Simulation summary

| Crystal | Space group | Case | Theory | Remark | Result |
|---|---|---|---|---|---|
| one S atom on free-standing monolayer h-BN with a six-atom hole (one ring) | - | - | HSE06-D3(BJ) on r2SCAN+rVV10 geometries | barely checked against measurements | BE at the most stable site (vs. gas-phase atom, positive if bound) 5.99 eV; relative stability vs an adatom on the pristine sheet at the deepest site (negative = more stable) -5.21 eV |
| β-Si3N4(0001) with 6.0 NH2 and 6.0 NH per nm² | - | band of the antisymmetric Si-N stretch of N bonded to Hf and two Si (one mode per cell) at the reacting site before the step N-HfCl(NH2)2* + NH3 → N-Hf(NH2)3* + HCl (earlier: HfCl4 binds at N-H and loses Cl as HCl, then NH3 replaces the grafted group's Cl with NH2, releasing HCl (twice)), 1.5 nm² cell | PBEsol | such values missed their lab check in r2SCAN+rVV10 | ω_harm 1066 cm⁻¹ |
| loss of a C atom from CNH2* to the Si/Ti-terminated Ti5Si3(0001) surface, leaving NH2* + C* | - | - | rev-vdW-DF2 | this method missed its lab check; the program warned about an electronic state; a lower path, on which other bonds change too, may exist | barrier height from the adsorbed reactant to the transition state 1.21 eV |
| decomposition of chemisorbed or physisorbed CH3F to surface-bound CH3 and F on Al/Ru-terminated RuAl(110) | - | - | r2SCAN+rVV10//rev-vdW-DF2 | not checked against measurements; the slab's lower magnetic state isn't used | ΔE of reaction with adsorbates at infinite separation -1.55 eV |
| amorphous In-Ga-Zn oxide (In:Ga:Zn = 1:3:2) | - | Ga atom (bonded to 4 O; 3.21 Å from the defect) at an O vacancy with one H 2.2 Å away (charge -1; as H on metal; the missing O was bonded to 3 Ga; the metals nearest to the vacant site are Ga at 1.6 Å, Ga at 1.6 Å, Ga at 2.5 Å, Ga at 3.2 Å and Ga at 3.3 Å) | LAK on r2SCAN geometries | such values missed their lab check; a learned potential made the glass; metals trap two of the electrons, and in HSE06 such forms are almost never as stable as charge +1 | ⁷¹Ga quadrupolar coupling constant C_Q -21.4 MHz |
| clean zincblende ZnS(110) | - | etch step *Zn + *SH + HCl(g) → *Zn-Cl + H2S(g) (HCl turning SH into H2S; once the site has reacted with 1 HCl), 1.22 nm² cell | HSE06-D3(BJ)//r2SCAN+rVV10 | not checked against measurements; a barrierless path may exist | activation energy E_a, referenced to the adsorbed state 0.87 eV; transition-state energy relative to the separated reactants 0.19 eV |
| α-Al2O3 | R-3c | Pt on Al's site, charge +2, spin 1/2, about C1 symmetry, nucleus: O with 4 Al at 1.84 to 2.05 Å, 3.46 Å from the atom with the most spin | r2SCAN on HSE06 geometries | - | ¹⁷O C_Q 2.35 MHz; Voronoi spin population of the atom 0.036 electrons |
| amorphous In-Ga-Zn-O (In:Ga:Zn = 2:1:2) | - | In atom (bonded to 4 O at 2.01 to 2.09 Å), defect-free, quenched sample 7 | LAK on r2SCAN geometries | such values missed their lab check, which had only other elements; a learned potential made the glass; the sign means little, as η is near 1 | quadrupole coupling constant C_Q of ¹¹⁵In 170 MHz |
| W-site Y in amorphous W36Si14N50 | - | mean over sites | RPBE on r2SCAN geometries | not checked against measurements; a learned potential made the glass; only 1 site gave a value; sites were chosen for an easy hop of the host's atom | binding energy to a neighboring W vacancy (positive = attractive) 0.95 eV; activation energy of the vacancy hop relative to that of W itself (difference in barriers minus vacancy binding) -0.65 eV |
| α-SnO | - | N_O-F_O pair, charge 0, C2 symmetry | r2SCAN | - | ⟨d(N–Sn)⟩ (defect N, 4 neighbors, 72-site cell, 1 k-point) 2.183 Å; ⟨d(F–Sn)⟩ (defect F, 2 neighbors, 72-site cell, 1 k-point) 2.300 Å; total spin moment m_spin 0 μB |
| wurtzite ZnO | P63mc | Al on Zn's site next to Cu on Zn's site, charge +1, spin 1/2, about Cs symmetry, nucleus: Cu with 4 O at 1.92 to 2.18 Å, part of the defect and with the most spin | r2SCAN on HSE06 geometries | not checked against measurements | nuclear quadrupole coupling constant e²qQ/h of ⁶³Cu 102 MHz |
| cubic La2O3 | Ia-3, #206 | Al_i | HSE06 | this charge state isn't settled | minimum Al–O interatomic distance in charge state +3 1.76 Å; minimum Al–O interatomic distance in charge state +1 1.81 Å |
| α-cristobalite SiO2(101) surface with 4.9 single silanol groups/nm² | - | reaction O-GaMe2* + N2O → O-GaMe(OMe)* + N2 (oxidant's insertion; following O-H* + GaMe3 → O-GaMe2* + CH4; the grafted Ga is bonded to one O and one OH of the surface), 1.63 nm² cell | transition-state theory on rev-vdW-DF2//r2SCAN+rVV10 | not checked against measurements | log10 k for the surface reaction of the adsorbed reactant (k in s⁻¹, 300 °C) -3.6; log10 k for the surface reaction of the adsorbed reactant (k in s⁻¹, 400 °C) -1.2 |
| amorphous In-Ga-Zn oxide (In:Ga:Zn = 2:3:1) | - | In atom (bonded to 6 O; 3.70 Å from the defect) at interstitial H (charge +1; as a hydroxyl; nearest metals Ga at 2.5 Å, In at 2.7 Å, In at 2.9 Å, Zn at 3.1 Å and Ga at 3.1 Å) | HSE06 on r2SCAN geometries | such values missed their lab check, which had only other elements; a learned potential made the glass | quadrupole coupling constant C_Q of ¹¹⁵In -147 MHz |
| 4H-SiC | - | P_Si-B_C pair, 4H polytype, charge 0, C3v symmetry, atom: the defect's B, with 1 P and 3 Si as neighbours | PBEsol at r2SCAN's lattice | - | highest single-atom vibrational wavenumber with all other atoms frozen 811 cm⁻¹ |
| gaseous Ti(vinyl)(OMe)3 | - | name: trimethoxo(vinyl)titanium | binary-encounter-Bethe (BEB) theory on G0W0 levels//ωB97X-D3(BJ) | not checked against measurements | electron-impact ionization rate constant (Maxwellian EEDF, T_e = 2 eV) 6.2e-16 m³/s; electron-impact ionization rate constant (Maxwellian EEDF, T_e = 3 eV) 4.9e-15 m³/s; electron-impact ionization rate constant (Maxwellian EEDF, T_e = 5 eV) 3.1e-14 m³/s; electron-impact ionization rate constant (Maxwellian EEDF, T_e = 10 eV) 1.6e-13 m³/s |
| reaction Hf(NH3)CpCl3* → Hf(NH2)CpCl3* + H* on Hf/N-terminated HfN(100) | - | - | harmonic transition-state theory on optB88-vdW//rev-vdW-DF2 | the same calculation in rev-vdW-DF2 missed its lab check on barriers; the barrier may be far too high, as the path may not begin at the reactant's lowest pose | log10 of the reverse rate coefficient in s⁻¹ per surface site at 300 °C, for unit coverages of the reacting species -11.4 |
| bare Al(111) | - | C atom (in C6H5CoO; bonded to H, 2 C and Co; one of 5 alike) of the adsorbed product of the step CoCp(CO)2 → Co(C5H5)(CO)* + CO*, coverage 0.91 per nm² | PBEsol ΔSCF on r2SCAN+rVV10 geometries | its lab check passed, but had no case like this; the product may have lower forms; a charge-transfer final state, so the main line may lie higher | E_B(C 1s) (E_F = 0, calibrated to one experimental line) 285.01 eV |
| normal spinel MgAl2O4 | - | Nb_Al | HSE06 | - | PL band width W(300 K) for electron capture by the +2 state 0.81 eV |
| Si2N2O | Cmc21 | Al on Si's site next to P on Si's site, charge -1, spin 1/2, about C1 symmetry, nucleus: Si with 1 O at 1.62 Å and 3 N at 1.70 to 1.72 Å, 3.03 Å from the atom with the most spin | PBEsol on HSE06 geometries | this charge is never the stable one; the isotropic part lacks core polarization | ²⁹Si isotropic hyperfine coupling constant 5.38 MHz; ²⁹Si dipolar hyperfine coupling T (A∥ = a_iso + 2T) -1.66 MHz |
| SiHCl2 adsorbate on delta-Ni2Si(100) indexed with b < a < c, Ni termination, precovered with PF3 at 2.9 nm⁻² | - | 1.05 nm² cell | rev-vdW-DF2 | the layer rearranges into a higher form than its reference, and a lower one may exist | Bader charge on the adsorbate (net) 0.01 e; work function change upon adsorption, ΔΦ 0.01 eV; highest harmonic vibrational frequency of the adsorbate 1585 cm⁻¹ |
| (-111) facet of monoclinic ZrO2 hydroxylated to 4.5 bridging OH sites per nm² | - | band of the Hf-O stretch of OH bonded to Hf and Zr (mixed with the bend of OH bonded to Hf and Zr; Hf-O stretch of O bonded to Hf and two Zr; one mode per cell) at the reacting site after the step O-H* + HfCl4 → O-HfCl3* + HCl, 1.3 nm² cell | rev-vdW-DF2 | not checked against measurements; the product may have lower forms; less sure, as it couples to atoms that were held | integrated IR absorption intensity per cell, polarised along the surface normal 0.0 km/mol |
| wurtzite GaN | P6_3mc, #186 | Be_i-Mn_Ga pair, charge +1, Cs symmetry, local vibrational mode: the 3rd highest of 7, mostly of atoms other than the defect's Be, in a phonon gap | PBEsol at r2SCAN's lattice | its lab check passed, but had no case like this | harmonic vibrational wavenumber 490 cm⁻¹ |
| HfO2 (polar orthorhombic Pca2₁) doped with Er on 6.25% of the cation sublattice and charge-balanced by vacancies on 1.56% of O sites | - | clamped to the polar phase's (111) plane at +2% biaxial strain, in its own lowest orientation, one quasi-random Hf30Er2O63 cell | HSE06 on r2SCAN+rVV10 geometries | not checked against measurements; 4f levels left out | HOMO offset relative to the polar Pca2_1 film, with levels aligned at the anions 0.00 eV; ΔE_CBM vs polar Pca21 film (anion alignment) 0.00 eV |